Computed values

1. (110)-oriented Y5CuIn4 surface [P4/mmm], d_slab = 7.4 Å: PBEsol vacuum work function 3.62 eV
2. Sc2N, thin (001)-oriented layer, about 7 Å thick, with gallium in place of the outermost scandium: PBEsol mean nearest-neighbour distance 2.198 angstrom, thickness between the outermost atoms 4.602 angstrom, shortest interatomic distance between a substituted site and the remainder of the film 2.261 angstrom
3. Ca2Rh4InGa3 [P-4m2], neutral Ga vacancy (5-fold site), supercell size: 30 atoms, reference: pure elements: r2SCAN+SOC ΔEf 2.67 eV
4. (0001)-oriented Fe3As surface [P63/mmc], d_slab = 6.3 Å: r2SCAN+rVV10 vacuum work function 4.59 eV